When CaIr2Si2 (space group I4/mmm) is calculated with DFT-r2SCAN, the density is 9.58 g/cm3, the signed distance to the hull of all other phases (positive above) is -115 meV/atom, the cohesive energy per atom is 6.16 eV atom⁻¹ and the N(E$_{F}$) is 0.25 per eV per atom.
When WMoTe$_{2}$S$_{2}$ (space group Pmn2$_{1}$, orthorhombic) is calculated with r2SCAN+rVV10, the density is 7.60 g/cm3, the signed distance to the hull of all other phases (positive above) is 158 meV/atom and the cohesive energy per atom is 4.69 eV atom⁻¹.